Ag3Co3Se5S [Cm] by GGA-PBEsol (remark: doubtful: the cell and its end members may not have kept one structure) -> ΔH_mix relative to AgCoS2 (R-3m) and AgCoSe2 (R-3m) 4.930 meV per atom
AgCoSeS [Cm] by r²SCAN (remark: doubtful: the cell and its end members may not have kept one structure) -> ΔH_mix relative to AgCoS2 (R-3m) and AgCoSe2 (R-3m) 4.135 meV per atom